With LAK on r²SCAN geometries, we obtain for an O atom (bonded to 3 Ga at 1.84 to 1.91 Å) (the 2nd highest in coupling of 3 such) in a-InGaZnO (In:Ga:Zn = 1:4:1) (sample 4, generated by quenching, no defect introduced) (remark: such values missed their lab check; a learned potential made the glass) a quadrupole coupling C_Q of ¹⁷O of 5.70 MHz.
Calculations on an O atom (neighbours Ga at 1.85 Å (which has 3 O), Zn at 2.00 Å (4 O), Zn at 2.02 Å (4 O), Zn at 2.30 Å (4 O); 2.56 Å from the defect) at an O vacancy holding one H (charge +1; as H on metal; the missing O was bonded to 1 Ga and 3 Zn; nearest metals Ga at 1.7 Å, Zn at 2.0 Å, Zn at 2.3 Å, Zn at 2.4 Å and Zn at 3.4 Å) in gallium zinc oxide (amorphous, 1 Ga per 5 Zn) with HSE06 on r²SCAN geometries (remark: such values missed their lab check; a learned potential made the glass) yield a quadrupole coupling C_Q of ¹⁷O of -3.28 MHz and a field-gradient asymmetry η of 0.60.
Calculations on an O atom (bonded to 3 In and 1 Zn at 1.98 to 2.20 Å) in a-InGaZnO (In:Ga:Zn = 2:3:1) (sample 5, generated by quenching, no defect introduced) with r²SCAN with semicore states (remark: such values missed their lab check; a learned potential made the glass) yield a quadrupole coupling C_Q of ¹⁷O of -1.97 MHz.
With r2SCAN, we obtain for an O atom (bonded to 3 In; 3.70 Å from the defect) at an O vacancy (charge +2; the missing O was bonded to 3 In; nearest metals In at 2.1 Å, In at 2.1 Å, In at 2.7 Å, Zn at 3.0 Å and In at 3.8 Å) in indium zinc oxide (amorphous, 5 In per 1 Zn) (remark: such values missed their lab check; a learned potential made the glass) a quadrupole coupling C_Q of ¹⁷O of 4.41 MHz and a field-gradient asymmetry η of 0.46.
Calculations on an O atom (bonded to 2 In and 1 Ga at 1.90 to 2.30 Å) in indium gallium oxide (amorphous, 2 In per 1 Ga) (sample 7, generated by quenching, no defect introduced) with LAK on r²SCAN geometries (remark: such values missed their lab check; a learned potential made the glass; the sign means little, as η is near 1) yield a quadrupole coupling C_Q of ¹⁷O of -3.26 MHz.
With r2SCAN, we obtain for an O atom (bonded to 1 In, 1 Ga and 2 Zn; 2.61 Å from the defect) at an O vacancy with one H 2.1 Å away (charge -1; as H on metal; the missing O was bonded to 2 Ga and 1 Zn; the metals nearest to the vacant site are Ga at 1.4 Å, Ga at 1.4 Å, Zn at 1.9 Å, Ga at 3.8 Å and In at 3.8 Å) in amorphous InGaZnO4 of low density (5.24 g/cm³) (remark: such values missed their lab check; a learned potential made the glass; metals trap two of the electrons, and in HSE06 such forms are almost never as stable as charge +1) a quadrupole coupling C_Q of ¹⁷O of 2.44 MHz and a field-gradient asymmetry η of 0.29.
With LAK on r²SCAN geometries, we obtain for an O atom (bonded to 3 Ga at 1.84 to 1.95 Å) (the lower in coupling of 2 such) in indium gallium oxide (amorphous, 1 In per 5 Ga) (sample 7, generated by quenching, no defect introduced) (remark: such values missed their lab check; a learned potential made the glass) a quadrupole coupling C_Q of ¹⁷O of 4.85 MHz.
Calculations on an O atom (bonded to 3 Ga at 1.81 to 1.97 Å) (the lower in coupling of 2 such) in indium gallium oxide (amorphous, 1 In per 2 Ga) (sample 4, generated by quenching, no defect introduced) with LAK on r²SCAN geometries (remark: such values missed their lab check; a learned potential made the glass) yield a quadrupole coupling C_Q of ¹⁷O of 4.99 MHz.